{"compound": "[Co(C6H4O7)(H2O)3]⁻ dissolved in water", "system": "octahedral, singlet, ligand bound by 1 alcohol O and 2 carboxyl O; ligand, in any protonation state: citrate", "method": "B3LYP-D4/C-PCM with no outer waters", "largest harmonic vibrational wave number ν̃ [cm-1]": 3804}
{"compound": "[ReO3(H2PO4)(H2O)2] in aqueous solution", "system": "distorted octahedral, singlet, ligand bound by 1 phosphoryl O, protonated at phosphoryl O ×2; ligand, in any protonation state: phosphate", "method": "B3LYP-D4/C-PCM with no outer waters", "largest harmonic vibrational wave number ν̃ [cm-1]": 3778}
{"compound": "[Mn(C2O4)2(H2O)2]²⁻ in aqueous solution", "system": "distorted octahedral, sextet, ligand bound by 4 carboxyl O; ligand, in any protonation state: oxalate", "method": "B3LYP-D4/C-PCM with no outer waters", "largest harmonic vibrational wave number ν̃ [cm-1]": 3834}
{"compound": "[Ti(SO4)(H2O)5]⁺ cation in water", "system": "octahedral, doublet, ligand bound by 1 sulfuryl O; ligand, in any protonation state: sulfate", "method": "B3LYP-D4/C-PCM with no outer waters", "largest harmonic vibrational wave number ν̃ [cm-1]": 3816}
{"compound": "[Fe(C5H8NO4)(OH)(H2O)3]⁺ cation in water", "system": "octahedral, sextet, ligand bound by 1 amine N and 1 carboxyl O, protonated at carboxyl O; ligand, in any protonation state: L-glutamate", "method": "B3LYP-D4/C-PCM with no outer waters", "largest harmonic vibrational wave number ν̃ [cm-1]": 3817}
{"compound": "aqueous species Sn(NH2OH)(H2O)4²⁺", "system": "roughly square pyramidal, singlet, ligand bound by 1 O on N, protonated at amine N; ligand, in any protonation state: hydroxylamine", "method": "B3LYP-D4/C-PCM with no outer waters", "largest harmonic vibrational wave number ν̃ [cm-1]": 3834}
{"compound": "[Zr(C2O4)(OH)(H2O)4]⁺ cation in water", "system": "pentagonal bipyramidal, singlet, ligand bound by 2 carboxyl O; ligand, in any protonation state: oxalate", "method": "B3LYP-D4/C-PCM with no outer waters", "largest harmonic vibrational wave number ν̃ [cm-1]": 3867}
{"compound": "aqueous [Ir(C2H3O2)(H2O)5]²⁺", "system": "octahedral, singlet, ligand bound by 1 carboxyl O; ligand, in any protonation state: acetate", "method": "B3LYP-D4/C-PCM with no outer waters", "largest harmonic vibrational wave number ν̃ [cm-1]": 3767}
{"compound": "[Ga(C6H5N3)2(H2O)4]³⁺(aq)", "system": "octahedral, singlet, ligand bound by 2 ring N, protonated at ring N ×2; ligand, in any protonation state: benzotriazole", "method": "B3LYP-D4/C-PCM with no outer waters", "largest harmonic vibrational wave number ν̃ [cm-1]": 3790}